1. Na$_6$I$_5$Cl (space group C2/m): r2SCAN+rVV10 Cl-site V$_{zz}$ 0.072 ×10²¹ V/m², Cl quadrupolar asymmetry parameter η$_Q$ 0.11, magnitude of C$_Q$(Cl) 0.143 MHz, maximum chlorine nuclear quadrupole resonance (NQR) frequency 0.072 MHz
2. AlZn$_2$Rh (space group I4/mmm): r2SCAN per-atom electron population of the occupied Rh(4d) states 8.7, mean energy of the filled rhodium 4d states measured from the Fermi level -2.84 eV, per-atom electron population of the occupied Zn(3d) states 9.9, mean energy of the filled zinc 3d states measured from the Fermi level -7.84 eV, per-atom electron population of the occupied Al(3p) states 2.6, mean energy of the filled aluminum 3p states measured from the Fermi level -4.55 eV
3. wurtzite boron arsenide (space group P6$_3$mc): r2SCAN valence-band hole effective mass within the ab plane 0.33 m_0, effective mass of holes in the c direction 0.52 m_0
4. TiCo4Zn (space group F-43m): r2SCAN imaginary dielectric function ε$_2$ (interband only) at 3 eV 17, imaginary dielectric function ε$_2$ (interband only) at 5 eV 7.8
5. La2CuAu (space group Amm2): r2SCAN ⟨q$_{Bader}$⟩(La) 1.34 e, ⟨q$_{Bader}$⟩(Cu) -1.07 e, ⟨q$_{Bader}$⟩(Au) -1.62 e
6. PaY$_2$Cs$_2$S$_6$ (space group C2/m): r2SCAN+rVV10 shifted to the HSE06 gap refractive index n (λ → ∞) 2.09, ε$_{inf}$ 4.37, real refractive index (589 nm) 2.34, optical birefringence (λ → ∞) 0.137, optical anisotropy Δn (589 nm) 0.395, E$_{onset}$ (direct absorption, α = 1/μm) 1.99 eV
7. ReRb$_3$F$_8$ (space group P6$_3$mc): r2SCAN E(VB) − E(VB−1) in the spin channel of the valence-band maximum 0.00 eV, energy distance to the opposite-spin VBM 1.08 eV
8. IrNi$_3$V (space group Cm): r2SCAN + SOC magnetocrystalline anisotropy K 1.54 MJ/m³, magnetocrystalline energy 0.19 meV per magnetic atom, magnetic anisotropy field H$_K$ 13 T, κ (magnetic hardness) 4.53, upper bound on (BH)_max 19 kJ/m³, spin magnetisation 0.31 T
9. NpNaCs$_2$F$_6$ (space group Fm$\bar{3}$m): r2SCAN+U calculated band-gap energy 2.38 eV
10. AgLuFr$_2$F$_6$ (space group Fm$\bar{3}$m): r2SCAN atomic volume 19.7 Å^3/atom
11. Mo$_2$Rb$_3$Br$_9$ (space group P6$_3$/mmc): r2SCAN+U+rVV10 net magnetic moment μ 0.00 μB/atom
12. Ca2FeIr3Ga4 (space group P-4m2): r2SCAN per-atom electron population of the occupied Ga(4p) states 2.3, mean energy of the filled gallium 4p states measured from the Fermi level -3.32 eV
13. PbAl$_5$Ba$_5$ (space group P$\bar{6}$m2): r2SCAN Pb-site V$_{zz}$ 8.10 ×10²¹ V/m², Pb quadrupolar asymmetry parameter η$_Q$ 0.00
14. CrPd14Ge (space group P4/mmm): r2SCAN magnetisation μ$_{0M}$ 0.15 T, spin polarisation at the Fermi level 24 %
15. PaYNaS$_4$ (space group Imma): r2SCAN+rVV10 size of the spin moment per protactinium atom with spin-orbit interaction included 0.84 μ_B, spin contribution to the total magnetic moment with SOC 0.93 μB per formula unit
16. ScTiNi (space group Pnma): r2SCAN modulus of elasticity in shear 43.0 GPa, tensile modulus 114 GPa, lateral contraction ratio ν 0.33, crystal density 5.01 g/cm³, bulk modulus under hydrostatic loading 113 GPa, universal anisotropy index A^U 0.50
17. C$_7$H$_{12}$O$_6$ (space group P2$_1$): r2SCAN+rVV10 average Bader volume of C 6.5 Å³, average Bader volume of H 4.8 Å³, average Bader volume of O 15.9 Å³
18. AgIrSr$_2$N (space group P4/mmm): r2SCAN imaginary dielectric function ε$_2$ (interband only) at 0.5 eV 7.4, imaginary dielectric function ε$_2$ (interband only) at 0.75 eV 1.2, imaginary dielectric function ε$_2$ (interband only) at 1 eV 3.3, imaginary dielectric function ε$_2$ (interband only) at 1.25 eV 15, imaginary dielectric function ε$_2$ (interband only) at 1.5 eV 20, imaginary dielectric function ε$_2$ (interband only) at 2 eV 11
19. Al$_3$Cu$_4$Mg (space group P4/mmm): r2SCAN ρλ along the worst axis 11.8 ×10⁻¹⁶ Ω m²
20. Ga$_2$Rh$_4$CoCr (space group P4/mmm): r2SCAN ⟨q$_{Bader}$⟩(Cr) 1.01 e, ⟨q$_{Bader}$⟩(Co) 0.43 e, ⟨q$_{Bader}$⟩(Rh) -0.65 e, ⟨q$_{Bader}$⟩(Ga) 0.58 e
21. AuPd$_8$Y$_3$ (space group R3m): r2SCAN plasma energy 3.14 eV, RMS Fermi velocity 3.68 ×10⁵ m/s, resistivity–mean free path product (ρλ) 19.3 ×10⁻¹⁶ Ω m², lowest plasma frequency ω$_p$ 2.83 eV, largest intraband plasma frequency 3.29 eV, electrical resistivity times electron mean free path (ρ·λ) for transport along the best axis 18.0 ×10⁻¹⁶ Ω m²
22. C$_2$H$_{10}$N$_2$O$_8$P$_2$Zn$_2$ (space group C2/c): r2SCAN+rVV10 per-atom electron population of the occupied N(2p) states 4.0, occupied N 2p band centre relative to the VBM -7.01 eV, per-atom electron population of the occupied H(1s) states 0.5, occupied H 1s band centre relative to the VBM -6.09 eV, per-atom electron population of the occupied Zn(3d) states 9.9, occupied Zn 3d band centre relative to the VBM -3.87 eV
23. MoCoTeO$_6$ (space group P2$_1$2$_1$2): r2SCAN+U+rVV10 shifted to the HSE06 gap refractive index n$_a$ at 589 nm 2.34, refractive index n along [010] at λ = 589 nm 2.41, index of refraction along c at a wavelength of 589 nm 2.17
24. GaAu$_2$Cu$_5$ (space group I4/mmm): r2SCAN CIE 1976 lightness 86, CIE 1976 a* coordinate 5, CIELAB b* 17, CIELAB chroma C* 17